r²SCAN, with independent particles run on LuHfAu4 [#123], gap: HSE06, wavelength: 273, period: 110, width: 33, height: 165 finished: film refractive index at 273 nm = 2.57, imaginary part of the film's refractive index at 273 nm = 2.12